Computed values

- Si3≡Si• dangling bond near the SiO₂/Si(001) interface, model 3, 0.8 Å into the Si from interface 2, total charge 0, reaction: Si• + NH3 → Si-NH2 + H: r2SCAN + harmonic transition-state theory (remark: one path at one site in one model; the bonds that change differ from those named; the released atom ends up bonded, not free; the products have a lower arrangement; only H's modes are counted; no tunnelling; not checked against measurements) kinetic isotope effect on the reverse rate, hydrogen over deuterium (at 125 °C) 2.2, kinetic isotope effect on the reverse rate, hydrogen over deuterium (at 400 °C) 1.7
- Si dangling bond (three C back-bonds) near the nitrided SiO₂/4H-SiC(0001) and (000-1) interfaces, 0.7 Å into the 4H-SiC from interface 1, the Si face, (0001), of 4H-SiC against nitrided SiO2, total charge 0, reaction: Si-F + H2O → Si-OH + HF: r2SCAN + harmonic transition-state theory (remark: one path at one site in one model; an end point may not be fully relaxed; only H's modes are counted, with one too many at the saddle; no tunnelling; not checked against measurements) kinetic isotope effect on the reverse rate, hydrogen over deuterium (at 125 °C) 1.8, kinetic isotope effect on the reverse rate, hydrogen over deuterium (at 400 °C) 1.4